Simulation summary

Formula	Symmetry	Case	Method	Result	lab value
rock-salt NaH	-	-1.5% biaxial strain in the (001) plane	GGA-PBEsol	E_strain 1.167 meV atom⁻¹; half-trace of the in-plane stress tensor (compression negative) -0.886 GPa	-
SnZr2MoS8	P3m1	-	MS2	electronic DOS in a window of about ±0.4 eV centered on the Fermi energy 0.233 states/eV per atom	-
La2FeAlO6	P4/mmm	-	GGA-PBE	electronic DOS in a window of about ±0.2 eV centered on the Fermi energy 0.268 states/eV per atom; spin polarization near the Fermi level -56.73 %	-
BePb4SSe4	I4mm	-	PET-MAD-S 1.6 (machine-learned potential)	formation energy per atom -0.54 eV per atom	-
Pb2ZrTiO6	Amm2	-	HSE	theoretical direct gap E_g,dir 3.314 eV	-
LiPO3	R-3c	-	GGA-PBEsol	formation energy per atom -2.11 eV per atom	LiPO3 (monoclinic, P2/c): formation enthalpy = -1254.8 kJ/mol (298 K)
VNbO4	P-4m2	at 6 GPa	GGA-PBEsol	net magnetization 0.33 μB/atom	-
LaAlO3	P3m1	-	PBE+D3(BJ)	theoretical energy band gap 2.30 eV	LaAlO3 (phase not stated): band gap = 5.8 eV
CdHg2Zn2Te5	Imm2	+1.5% uniaxial strain along [100]	r²SCAN	min. optical phonon freq. at Γ (imag. as negative) 15.71 cm^-1	-
CdZn3S2Se2	P3m1	-	GW (G₀W₀@PBE)	theoretical direct gap E_g,dir 1.498 eV	-
Li2TaNbO6	R3	at 3 GPa	GGA-PBEsol	directional harmonic mean hole mass ⟨1/m_h*⟩⁻¹ 2.198 mₑ	-
PbMnI4	R-3m	+1% biaxial strain in the (0001) plane, other dimensions held	LDA	maximum site-projected spin moment 4.775 Bohr magnetons	-
TiHfC2	R3m	-	GGA-PBE	m_e* 0.52 mₑ	-
NaFeGe3O8	P-1	-	PBE+U	theoretical gap between occupied and unoccupied bands at the sampled k-points (may overestimate the band gap, reported as 0 below 0.1 eV) 3.07 eV	-
MgCd5S3Te3	Pm	+3.6% biaxial strain in the (001) plane, other dimensions held	PET-OMat-S (machine-learned potential)	E_strain 22.21 meV atom⁻¹; half-trace of the in-plane stress tensor (compression negative) 2.993 GPa	-
Al4ZrC4	P-3m1	-2% uniaxial strain along [1-100]	PET-MAD-S 1.6 (machine-learned potential)	E_strain 4.639 meV atom⁻¹; σ (uniaxial, tension positive) -6.272 GPa	-
HfZrSnS6	-	two-dimensional structure	GGA-PBEsol	E_vac − E_VBM 6.65 eV	-
CoRu2NiSi4	Pm	-	MACE-MPA-0 (machine-learned potential)	bulk elastic modulus 182 GPa	-
Al4PAs3	Pmm2	+3% biaxial strain in the (001) plane	LDA (VWN)	theoretical direct gap E_g,dir 1.052 eV	-
ZrS2	-	two-dimensional structure, +2% biaxial strain in its plane	GGA-PBE	CBM depth below vacuum 5.17 eV	-
WCrO6	P4/mmm	-	GGA-PBE	atomic volume 13.1 Å³ per atom	-
K2AgInCl6	Fm-3m	-	GGA-PBEsol	theoretical direct gap E_g,dir 0.746 eV	-
Nb2CN	P3m1	+3% biaxial strain in the (0001) plane	GGA-PBEsol	a 3.364 angstrom; c-axis lattice parameter 5.497 angstrom; theoretical density 6.529 g/cm^3; mean nearest-neighbor separation 2.020 angstrom; shortest center-to-vertex distance in the Nb coordination polyhedron 2.015 angstrom; d_max from Nb to its first coordination shell 2.083 angstrom	-
PbSiP2	R3m	+0.8% biaxial strain in the (0001) plane	PBE+D3(BJ)	perpendicular strain ε_⊥ along the (0001) normal -0.250 %	-
K3Mn2SbO6	C2/m	-	r²SCAN	maximum site-projected spin moment 4.530 Bohr magnetons	-
epsilon-TaN	P-62m	+3% biaxial strain in the (0001) plane, other dimensions held	PET-OMAD-S (machine-learned potential)	E_strain 42.23 meV atom⁻¹; half-trace of the in-plane stress tensor (compression negative) 19.01 GPa	-
GaSe	-	two-dimensional structure, +0.5% uniaxial strain along a shortest lattice vector	PET-MAD-S 1.6 (machine-learned potential)	E_strain 0.165 meV atom⁻¹; in-plane uniaxial stress (+ tensile, − compressive) 0.351 N/m	-
zinc-blende HfC	-	-	SevenNet-0 (machine-learned potential)	bulk elastic modulus 162 GPa	HfC (Fm-3m): bulk modulus = 241 GPa (298 K)
Ag	Fm-3m	-	PW91	electronic DOS in a window of about ±0.2 eV centered on the Fermi energy 0.258 states/eV per atom; mean Fermi velocity ⟨v_F⟩ 14.48 10⁵ m/s	-
PtPdTe2Se2	Pm	at 1.5 GPa	GGA-PBE	d_max from Se to its first coordination shell 2.649 angstrom; relative volume variation -2.712 %	-
Zn4S3Se	P3m1	-	PBEsol+D3(BJ)+SOC	theoretical energy band gap 1.43 eV	-
Mg2PBr	R3m	on the lattice of Mg2PI	vdW-DF-cx	theoretical direct gap E_g,dir 0.530 eV	-